DFT results

HBO₂ (P2₁2₁2₁), wavelength: 1064 by crystal optics for second-harmonic generation (r2SCAN's bands, shifted to HSE06's gap) -> birefringence value (Δn) at λ = 1064 nm 0.078, shortest phase-matching SHG output wavelength 169 nm